| compound | space group | system | method | remark | result |
|---|---|---|---|---|---|
| HfTiRuNi | #99 | - | PET-OMat-S (machine-learned potential) | without LO-TO splitting | highest Γ-point phonon frequency 282 cm^-1 |
| SnTe2 | Pa-3 | +3% biaxial strain in the (111) plane | HSE06 | - | average volume per atom 37 Å³/atom |
| Ge7Si2C | R3m | at 3 GPa | PET-MAD-S 1.6 (machine-learned potential) | - | average volume per atom 19 Å³/atom |
| C₆Cl₄O₂ | #14 | at 4.5 GPa | vdW-DF-C09 | - | hole effective mass (harmonic mean over directions) 1.317 mₑ |